Calculated properties

crystal	space group	functional	magnetic moment [μB per atom]
LiLaGeS3	Pnma	r2SCAN+rVV10	0.0
α-Ga2O3	R-3c	r2SCAN meta-GGA	0.0